{"formula": "NbHfPb2O6", "sg": "Fm-3m, no. 225", "xc": "r2SCAN meta-GGA", "calculated band gap [eV]": 0.00}
{"formula": "Rb2CdO2", "sg": "Pbcn", "case": "(010) surface, 9.5 Å film", "xc": "HSEsol", "calculated band gap [eV]": 1.98}
{"formula": "InCu4Sb", "sg": "F-43m, no. 216", "case": "Sb-site Ge, substituted fraction x = 1/4", "xc": "DFT (PBEsol)", "remark": "doubtful", "substitution energy [eV]": -0.08}
{"formula": "GaIrYLa", "sg": "Amm2, no. 38", "case": "(010) surface, 4.2 Å thick", "xc": "HISS", "calculated band gap [eV]": 0.00}
{"formula": "LaCoIr", "sg": "Imma", "case": "Pt substituting for Co, 8.33% Pt", "xc": "HSE06 hybrid DFT", "density of states within about 0.4 eV of the Fermi level [states/eV per atom]": 0.535}
{"formula": "TiWC2", "sg": "P31m, no. 157", "xc": "r2SCAN meta-GGA", "lattice constant a [Å]": 5.195, "lattice constant c [Å]": 5.778}
{"formula": "BiAuCaSe3", "sg": "P2_1/m, no. 11", "case": "(010) surface, 8.1 Å thick", "xc": "HSEsol", "ionization energy [eV]": 5.52}
{"formula": "TaRuSi", "sg": "Pnma", "case": "neutral Ru-on-Ta antisite, 24-atom cell, from the pure elements", "xc": "DFT (PBEsol)", "defect formation energy [eV]": 0.84}